DFT results

pristine tungsten (110) substrate, N atom (bonded to H and 2 C, and to W of the surface) of intact adsorbed HNMe2, coverage = 0.88/nm2 | r²SCAN+rVV10 | d(N–H) 1.02 angstrom | d(N–C) 1.48 angstrom | d(N–W_surf) 2.31 angstrom | perpendicular height above the outermost heavy atom of the adsorbate-free substrate 2.4 angstrom